Calculated properties

Cd₂Fe₃Si [R3̄m, rhombohedral], +1.6% isotropic strain within the (0001) plane | HSE | magnetization M 1.4 μB per atom
Mg₃ZnS₃Te [Pm, monoclinic] | GGA-PBEsol (remark: without LO-TO splitting) | highest Γ-point phonon frequency 342 cm⁻¹
cubic double perovskite strontium aluminum niobate | MS2 | formation energy from the elements -3.1 eV/atom
Ba₃Y [Pmm2, orthorhombic] | HSE (remark: doubtful) | average band velocity magnitude at E_F 2.229 10⁵ m/s